Calculated properties

When Nb₂CuN (niobium copper nitride) [P6₃/mmc] is calculated with DFT (PBE), the net spin moment is 0.00 μ_B/atom.
We ran DFT-LDA on Y₂CuAl₃ intermetallic [P3m1] and found that its net spin moment is 0.00 μ_B/atom.
When Ba₂Pd₂I (barium palladium iodide) [P6₃/mmc] is calculated with r2SCAN+rVV10, the net spin moment is 0.00 μ_B/atom.
When (H₃O)PbI₃ [Ama2] is calculated with r2SCAN meta-GGA, the net spin moment is 0.00 μ_B/atom.